Calculations on TlGaPAs (Pmm2) with r²SCAN yield an enthalpy of formation of -0.16 eV/atom.

With r2SCAN+D3(BJ), we obtain for ordered W0.5Mo0.5S1.75Se0.25 (Pm) an enthalpy of formation of -0.98 eV/atom.

With PBEsol, we obtain for ordered W0.5Mo0.5Te2 (P2_1/m) a DOS within ~0.4 eV of E_F of 0.337 states/eV per atom.

With LDA (VWN), we obtain for Sr2ZnMoO6 (Fm-3m) an electron effective mass of 1.38 mₑ.

Calculations on NbW4 (R-3m) with SCAN yield a DOS within ~0.2 eV of E_F of 0.381 states/eV per atom.

Calculations on WZrS4 (C2/m) (at 3 GPa) with PBE+D3(BJ) yield a DOS within ~0.4 eV of E_F of 0.530 states/eV per atom.

With PBEsol, we obtain for ordered Li2Sn0.5Si0.5Sb2 (Amm2) an enthalpy of formation of -0.06 eV/atom.

Calculations on ordered NbW0.5Mo0.5Se4 (Imm2) with GFN1-xTB (tight binding) yield a DOS within ~0.4 eV of E_F of 0.562 states/eV per atom.